Computed values

Within HISS, a Si vacancy with added 3 H near the interface of SiO2 on Si(001) (model 3) (3.4 Å from interface 1 on the Si side) (remark: one site in one model; the same calculation in HSE06 missed its lab check) is found to have a defect level (+1/0) above E_V of silicon of 0.16 eV and a defect level (0/-1) above E_V of silicon of 1.20 eV.
near-interfacial oxygen vacancy in the HfO₂/Si(001) system (interface no. 2, lower (001) face of Si/amorphous HfO₂, 2.6 Å from the interface into the HfO₂, site coordinated by 3 Hf) was studied in HSE06 hybrid DFT (remark: one site in one model; one charge is only metastable; the glass itself may hold the carrier; a lower structure may be missing; this method missed its lab check), where its defect level (+2/+1) above E_V of silicon equals 1.31 eV, its thermodynamic transition level (+2/+1), energy below the conduction band minimum of Si equals -0.18 eV, its (+2/+1) charge transition level above the VBM of amorphous HfO₂ equals 4.09 eV and its separation between the amorphous HfO₂ conduction-band edge and the +2/+1 trap level, E_C − E_t equals 1.47 eV.